Computed values

Compound & Space group & Method & Density [g/cm^3] \\
\hline
CaSeO$_3$ & R3c, rhombohedral & r2SCAN+U & 3.79 \\